1. Ba2Ag2O (P-3m1, No. 164): r2SCAN meta-GGA volume 27.8 Å³ per atom
2. LiPdH (P4/mmm, No. 123): r2SCAN meta-GGA density 6.24 g/cm³, energy above competing phases 19 meV/atom, states at Fermi level 0.14 per eV per atom
3. PbGeTeO6 (P312, No. 149): r²SCAN+rVV10, an upper bound depth of the polar well 0.0 meV per atom, barrier to reversing the polarisation 0.0 meV per atom
4. Zr2HS3Br3 (Cm, No. 8): r2SCAN meta-GGA electronic permittivity by r2SCAN 5.00